First-principles data

Compound, Space group, System, Functional, Remark, Result
ferroelectric LiTaO₃, "R3c, No. 161", aluminum interstitial, DD-RSH-CAM, a lower state may be missing; the guest may have taken a host atom's site; this method missed its lab check on levels, emission width at 300 K (hole capture at charge +2) 0.62 eV
bare W(110) slab, -, "reaction imidazole → C3H3N2* + H* (by C-H scission), 1.13 nm² supercell", r²SCAN+rVV10, not checked against measurements, "reaction energy (from the separated reactants to the adsorbed products, with the surface annealed) -3.29 eV"
Si in place of Hf at the 180° domain wall on (010) in polar orthorhombic (Pca21) HfO2, -, "with the tetragonal pattern reversed and the polar layers in register, which is locally Pbca, at +1% biaxial strain across the polar axis, charge 0, defect at (0, 0, 0) of the non-polar parent's cell, one defect per 53 Å² of wall, wall moving with oxygen crossing the cation plane", r²SCAN+rVV10, not checked against measurements; a lower path may be missing, barrier for the wall to step through the defect (easier direction) 0.755 eV; barrier for the wall to step through the defect (harder direction) 1.133 eV; highest overall climb for the wall to pass the defect (easier direction) 1.472 eV; highest overall climb for the wall to pass the defect (harder direction) 1.472 eV
gas-phase electron-impact dissociative ionization Ti(NH₃) + e⁻ → Ti⁺ + NH₃ + 2e⁻, -, -, PBE0-D3(BJ)//ωB97X-D3(BJ), not checked against measurements, thermochemical threshold energy at 0 K 7.20 eV
AlN(101̄0) with one NH₂ adsorbed at each top-layer Al site and one H at each top-layer N site, -, "C atom (in C2H6Al; bonded to 3 H and Al; one of 2 alike) of the adsorbed product of the step N-H* + AlMe3 → N-AlMe2* + CH4, adsorbed at a surface density of 1.08 × 10¹⁴ per cm²", r²SCAN+rVV10, the product may have lower forms, shortest bond length C-H 1.09 Å; longest bond length C-H 1.10 Å; bond length C-Al 2.00 Å; height above the adsorbate-free surface's top heavy atom 1.4 Å
gas-phase dissociative ionization e⁻ + SiF3(OPh) → SiF2(OPh)⁺ + F + 2 e⁻, -, -, B2GP-PLYP-D3(BJ)//ωB97X-D3(BJ), not checked against measurements, thermochemical threshold energy at 0 K 14.77 eV
amorphous InGaZnO₄ with a low mass density of 5.53 g cm⁻³, -, "Ga atom (bonded to 4 O at 1.82 to 1.90 Å), quenched structure 6, no defects", LAK on r²SCAN geometries, such values missed their lab check; a learned potential made the glass, quadrupole coupling C_Q of ⁷¹Ga 21.4 MHz
the gas-phase dissociation ZnH(vinyl) → ZnH + C2H3, -, -, B2GP-PLYP-D3(BJ)//ωB97X-D3(BJ), not checked against measurements, bond dissociation energy at 0 K 3.45 eV